{"formula": "AgIn₂SbTe₂", "sg": "I4̄m2, #119", "xc": "HSE06 hybrid DFT", "HSE06 lattice thermal conductivity in the a direction at 300 K from the phonon BTE [W/m-K]": 3.59, "κ_lat along the b axis at 300 K from the phonon Boltzmann equation in HSE06 [W/m-K]": 3.59, "HSE06 κph(300 K) along the crystallographic c axis from the Peierls–Boltzmann equation [W/m-K]": 2.14, "Λ50 at 300 K (phonon BTE, HSE06) [nm]": 82.8, "HSE06-BTE average κ_lat at 300 K with no isotope scattering [W/m-K]": 3.12, "four-phonon scattering fraction for heat-carrying phonons at 300 K (BTE, HSE06) [%]": 23.8}
{"formula": "ordered YSe₀.₇₅S₀.₂₅", "sg": "I4/mmm, #139", "xc": "r2SCAN meta-GGA", "V/N [Å^3/atom]": 23.2}
{"formula": "Ta₂NbB₂", "sg": "P4/mbm, #127", "xc": "the Boltzmann equation for a metal (r²SCAN, scaled by Ziman's formula, with PBEsol's spin-orbit correction)", "phonon-limited resistivity at 77 K from the Ziman formula (r2SCAN, including any spin-orbit correction) [μΩ cm]": 0.89}
{"formula": "BaCuCdF₇", "sg": "P2₁/c, #14", "xc": "Boltzmann equation in r²SCAN+U", "coherence fraction κC/κL at 300 K (r2SCAN+U, BTE) [%]": 37.48, "mean phonon Γ/ω at 300 K (r2SCAN+U BTE) [%]": 4.86}
{"formula": "Sc2TeO6", "sg": "P212121", "xc": "r2SCAN meta-GGA", "shear modulus G [GPa]": 70, "E-modulus [GPa]": 185}
{"formula": "Ca₃Al₂O₆", "sg": "R3c, #161", "case": "temperature: 300", "xc": "r2SCAN meta-GGA", "κph ∥ c (300 K, BTE, r2SCAN) [W/m-K]": 1.63}
{"formula": "SrCu4Si2", "sg": "Cmmm", "case": "(131) surface", "xc": "r2SCAN meta-GGA", "work function [eV]": 3.97}
{"formula": "LuGaO₃", "sg": "P6₃cm, #185", "xc": "r2SCAN meta-GGA", "magnetization M [μB/atom]": 0.00}
{"formula": "Mg2InPN4", "sg": "Pc", "xc": "the Bethe-Salpeter equation for an X-ray absorption spectrum (on r²SCAN's bands)", "remark": "at one of N's 4 sites", "X-ray absorption cross section at the first maximum of the nitrogen K edge from the Bethe–Salpeter equation [Mb]": 1.15}
{"formula": "Sc₃AgS", "sg": "Cmcm, #63", "xc": "r2SCAN meta-GGA", "bulk modulus K [GPa]": 84}
{"formula": "Ag₂ZnGeS₄", "sg": "Pmn2₁, #31", "xc": "a fit to the RPA's screening (on r²SCAN's bands)", "screening wavenumber [Å⁻¹]": 1.27}
{"formula": "Bi2O2S", "sg": "Pnnm", "xc": "r2SCAN meta-GGA", "calculated bandgap [eV]": 1.23}
{"formula": "CsErO2", "sg": "P63/mmc", "xc": "G₀W₀@r²SCAN", "remark": "4f levels left out", "lowest direct Eg^QP (G0W0 from r2SCAN) [eV]": 5.22, "difference between the direct and fundamental band gaps (G0W0 from r2SCAN) [eV]": 0.31}
{"formula": "NaCaTiTaO₆", "sg": "Pc, #7", "xc": "HSE06 hybrid DFT", "calculated bandgap [eV]": 4.09}
{"formula": "Mn₆FeRh", "sg": "P4/mmm, #123", "case": "(421) face", "xc": "r2SCAN meta-GGA", "work function [eV]": 4.06}
{"formula": "Zr₄Rh₇Si₆", "sg": "Im3̄m, #229", "case": "temperature: 300", "xc": "PET-MAD, anharmonic (SCPH), static frequency at 300 K, on a structure that the potential relaxed and DFT didn't", "lowest static optical phonon frequency at Γ (SCPH, ML potential, 300 K) [1/cm]": 65}
{"formula": "Cu3SiTe4", "sg": "I-42m", "xc": "r²SCAN+rVV10", "calculated bandgap [eV]": 0.00}
{"formula": "FeCo₃Ge", "sg": "Cmcm, #63", "xc": "r²SCAN+rVV10", "V/N [Å^3/atom]": 11.3}
{"formula": "AgSn₂Se₃", "sg": "Immm, #71", "xc": "Eliashberg theory (on r²SCAN's linear response, with PBEsol's spin-orbit correction)", "ξ0 (clean limit, r2SCAN + any SOC correction) [nm]": 153, "λ⟨ω²⟩ (r2SCAN, with any SOC correction) [meV²]": 92, "ω_log [meV]": 9.6}
{"formula": "Sc₄TiNi₅", "sg": "P4/mmm, #123", "xc": "r2SCAN meta-GGA", "bulk modulus K [GPa]": 125}
{"formula": "Mn₂TiO₄", "sg": "P4₃22, #95", "xc": "r²SCAN+U, with HSE06's ε∞", "top of the phonon spectrum at Γ with the LO–TO correction applied [1/cm]": 704, "highest principal index of refraction": 2.14}
{"formula": "defect chalcopyrite CdGa₂S₄", "observed": "static permittivity 12.3 (in the basal plane, 300 K)", "xc": "r2SCAN meta-GGA", "low-frequency dielectric constant": 8.7}
{"formula": "CaLa₂Cu₆", "sg": "P6/mmm, #191", "case": "(112̄1) face", "xc": "r2SCAN meta-GGA", "work function [eV]": 3.18}
{"formula": "Cd₂Sb₂AsCl", "sg": "C2/c, #15", "case": "(111) face", "xc": "r²SCAN+rVV10", "remark": "may be polar", "surface energy [J m-2]": 0.55}